Formula & Case & Method & Remark & Stable charge across the gap of amorphous InGaZn4O7 [e] \\
\hline
V_O + 2 H near the a-HfO$_{2}$/a-InGaZn$_{4}$O$_{7}$ interface & 0.2 Å into the amorphous HfO2 from interface 1 & HSE06 & one site in one model; shallow levels aren't counted; the passivant doesn't stay bonded at the defect; the defect moves or rebonds away from this site & 4 \\